DFT results

DFT (PBE) run on EuNi2Ge2 (I4/mmm), -1.5% strain applied along the [110] axis finished: unit cell dimension a = 4.114 Å, unit-cell parameter c = 10.12 Å, crystallographic density Dx = 8.044 g cm⁻³, average distance from each atom to its closest neighbor = 2.535 Å, shortest bond length from Eu to its first coordination sphere = 3.178 Å, maximum first-shell bond length around europium = 3.260 Å; vs experimental value: unstrained EuNi2Ge2 (CeGa2Al2 (BaAl4) type, I4/mmm): a = 4.14, c = 10.1 Å (X-ray diffraction)
DFT (PBEsol) run on HfTiMo2Si4 (Pm) finished: unit cell dimension a = 4.885 Å, cell parameter along the b axis = 3.967 Å, unit-cell parameter c = 6.109 Å, crystallographic density Dx = 7.443 g cm⁻³, average distance from each atom to its closest neighbor = 2.531 Å, ∠(a, c) of the conventional cell = 90.81 deg
DFT (PBE) run on In2GaAlO6 (Cm) finished: unit cell dimension a = 12.62 Å, cell parameter along the b axis = 3.238 Å, unit-cell parameter c = 6.029 Å, crystallographic density Dx = 5.749 g cm⁻³, average distance from each atom to its closest neighbor = 1.932 Å, ∠(a, c) of the conventional cell = 98.15 deg
DFT (PBE) run on LiAg3Cl4 (C2/m), -1.5% biaxial strain parallel to (001) finished: unit cell dimension a = 12.77 Å, cell parameter along the b axis = 3.814 Å, unit-cell parameter c = 6.941 Å, crystallographic density Dx = 4.718 g cm⁻³, average distance from each atom to its closest neighbor = 2.695 Å, shortest bond length from Li to its first coordination sphere = 2.614 Å
DFT (PBEsol) run on InGaNAs (P3m1) finished: unit cell dimension a = 3.605 Å, unit-cell parameter c = 6.618 Å, crystallographic density Dx = 6.096 g cm⁻³, average distance from each atom to its closest neighbor = 2.237 Å, shortest bond length from As to its first coordination sphere = 2.516 Å, maximum first-shell bond length around arsenic = 2.552 Å
DFT (PBE) run on reidite (ZrSiO4) (I41/a), -1% biaxial strain parallel to (001) finished: unit cell dimension a = 4.724 Å, unit-cell parameter c = 10.72 Å, crystallographic density Dx = 5.088 g cm⁻³, average distance from each atom to its closest neighbor = 1.739 Å, shortest bond length from O to its first coordination sphere = 1.660 Å, maximum first-shell bond length around oxygen = 1.660 Å; vs experimental value: ZrSiO4 (scheelite, I41/a): a = 4.734, c = 10.481 Å (quenched from high pressure, X-ray diffraction); unstrained ZrSiO4 (reidite, scheelite type, I41/a): density = 5.16 g/cm³
DFT (r2SCAN) run on hexagonal close-packed Pt finished: unit cell dimension a = 2.737 Å, unit-cell parameter c = 4.762 Å, crystallographic density Dx = 20.97 g cm⁻³, average distance from each atom to its closest neighbor = 2.737 Å, d_min(Pt–any atom) = 2.737 Å; vs experimental value: Pt (native platinum, Fm-3m): density = 21.45 g/cm³
DFT (PBEsol) run on MgAgZn2 (Fm-3m) finished: unit cell dimension a = 6.313 Å, crystallographic density Dx = 6.942 g cm⁻³, average distance from each atom to its closest neighbor = 2.734 Å